Computed values

* fluorinated α-Al2O3(0001) with 15.3 F/nm², ligand transfer F* + BBr3 → Br* + BFBr2, which hands Br to a top Al atom (originally bonded to 3 O and 3 F), 1.37 nm² cell: rev-vdW-DF2//r2SCAN+rVV10 (remark: not checked against measurements) adsorption energy before reaction (negative if bound) -0.29 eV, reaction energy (from the separated reactants to the separated products, in the surface's lowest form found) 0.76 eV
* solution-phase ionization [TeO2(OH)]⁻ + H2O ⇄ [TeO2(OH)2]²⁻ + H⁺ (solvent: water): DLPNO-CCSD(T)/CBS//B3LYP-D4 plus ωB97M-V/SMD solvation with no outer waters and a literature proton hydration energy (remark: the same calculation in ωB97M-V/SMD missed its lab check; the method's mean absolute error on like measurements is 4.4 log units) pKa at 25 °C 23.4
* *Al(CH3CH(CH2)CH3)3F → *Al(CH3CH(CH2)CH3)2F + *CH3CH(CH2)CH3 on IrAl(110) (Al/Ir termination): optB88-vdW//rev-vdW-DF2 (remark: the same calculation in rev-vdW-DF2 missed its lab check; a bond is so stretched that an adsorbate may be little more than its pieces; the barrier may be far too high, as the path may not begin at the reactant's lowest pose; the path may not begin at the reactant's pose) activation barrier from the adsorbed reactant 0.72 eV
* orthorhombic Ru2Si (Pnma, no. 62), freestanding 0.45-nm-diameter nanowire oriented along the [010] direction, 5 atoms per repeat, as Ru3Si2: PBEsol on rescaled r2SCAN geometries (remark: not checked against measurements) excess energy over the bulk crystal (0 K, surplus atoms referred to diamond Si) 1.993 eV/atom, excess energy per nominal surface area (0 K, surplus atoms referred to diamond Si) 2.81 J/m²
* an adatom of Sc on free-standing monolayer 2H-WSe2: r2SCAN+rVV10 (remark: the carrier is lower when delocalised; the same atoms are lower as another defect; such values missed their lab check) transition level above valence band (0/-1) 2.15 eV, transition level below conduction band (0/-1) -0.45 eV, transition level relative to the vacuum level (0/-1) -3.19 eV
* half-monolayer (2×1) phase of O in triply coordinated sites on Mo(110), C atom (bonded to H and 2 C; one of 5 alike) of intact adsorbed PhSH, coverage 0.89 per nm²: PBEsol ΔSCF on r2SCAN+rVV10 geometries (remark: its lab check passed, but had no case like this) core-level C 1s binding energy (from the Fermi level, calibrated to one measured line) 284.43 eV
* cubic diamond (carbon), Ag(C): r2SCAN Bader charge of the Ag atom (defect charge +2) 0.66 e, Bader charge of the Ag atom (defect charge 0) 0.55 e, Bader charge of the Ag atom (defect charge -1) 0.49 e, Bader charge of the Ag atom (defect charge -2) 0.41 e
* the Σ59 (7-13)[11-2] symmetric tilt grain boundary in diamond-cubic Si: r2SCAN (remark: not checked against measurements) work of separation to the crystal's plain, relaxed faces 2.47 J/m², work of cleaving the perfect crystal on the boundary's planes 3.25 J/m²
* trigonal Al2SrH2 (P-3m1, no. 164), r2SCAN structure: HSE06 (remark: its Fermi surface is small, so slight doping could change this greatly) mean Fermi velocity 4.84 ×10⁵ m/s
* two-atom system of uncharged Rb and Bi in free space, lowest electronic state found, classical scattering by the repulsive part of the potential, by centre-of-mass energy: scalar-relativistic r2SCAN (remark: not checked against measurements) momentum-transfer cross section (at 100 eV) 5.89 Å², momentum-transfer cross section (at 300 eV) 3.66 Å², momentum-transfer cross section (at 1000 eV) 2.05 Å², momentum-transfer cross section (at 3000 eV) 1.11 Å²
* CH2CO* dissociation into CH2* and CO* on Rh(211): RPBE//rev-vdW-DF2 (remark: the top lies below the separated reactants or products) activation barrier from the adsorbed reactant -0.20 eV, energy of the transition state relative to the gas-phase reactant -1.12 eV
* HfO2 (polar orthorhombic Pca2₁) doped with Gd on 6.25% of the cation sublattice and charge-balanced by vacancies on 1.56% of O sites, (001) film at -3% biaxial strain, one quasi-random Hf30Gd2O63 cell: r2SCAN+rVV10 effective coordination number of Gd 6.3, mean bond length of Gd 2.269 Å, effective coordination number of Hf 6.7, mean bond length of Hf 2.106 Å, effective coordination number of O 3.4, mean bond length of O 2.109 Å
* amorphous In-Ga-Zn oxide (In:Ga:Zn = 2:2:1), In atom (bonded to 5 O; 2.35 Å from the defect) at interstitial H (charge +1; as a hydroxyl; nearest metals In at 2.3 Å, In at 2.6 Å, In at 2.7 Å, In at 2.7 Å and Ga at 3.0 Å): r2SCAN (remark: such values missed their lab check, which had only other elements; a learned potential made the glass; includes a lasting rearrangement of the glass) quadrupole coupling C_Q of ¹¹⁵In 99 MHz, field-gradient asymmetry η 0.30
* gas-phase reaction e + MoCl2(CO)2 → CO⁺ + MoCl2(CO) + 2e: ωB97M-V//ωB97X-D3(BJ) (remark: not checked against measurements; a ground state's spin is unsure) thermochemical threshold energy at 0 K 15.77 eV
* cubic GaAuLi2 (F-43m, no. 216): LAK (remark: not checked against measurements) Fermi surface area summed over both spins 34.2 Å⁻², mean Fermi velocity 11.6 ×10⁵ m/s, density of states at the Fermi level 0.278 states/(eV atom)
* non-crystalline SiO2 with 4.1 surface OH groups per square nanometer, reaction Mo(cht)(CO)3 → Mo(cht)(CO)2* + CO (Mo(cht)(CO)3 = tricarbonyl(cycloheptatriene)molybdenum) at a full inhibitor layer of (dimethylamino)trimethylsilane (bound by SiMe3(NMe2) + H* → SiC3H9* + C2H7N; 2.8 per nm²), less one molecule per cell,, 1.45 nm² cell, gas at 10 Pa: transition-state theory on HSE06-D3(BJ)//r2SCAN+rVV10 (remark: not checked against measurements; from a constrained structure, not a true saddle; one patch of a glass that a learned potential made; the slab has a lower form; with estimated vibrations) Arrhenius activation energy of the reaction from the adsorbed state (250 °C) 2.04 eV, log10 of the rate constant of the reaction from the adsorbed state in s⁻¹ (250 °C) -6.9, log10 of the reverse rate constant in s⁻¹ (250 °C) 6.0, log10 of the reaction probability per collision (250 °C) -17.9